Calculated properties

Task: estimate the r2SCAN+rVV10 result for F2 on a Ge(100)-(2×1) slab whose dimer atoms each carry one Cl (undissociated, 0.78 molecules/nm²) (remark: at best metastable, as a reacted form is lower in r2SCAN+rVV10).
Answer: d_min(F_ads···Cl_surf), nonbonded 2.72 Å and largest change in F-F bond length on adsorption 0.020 Å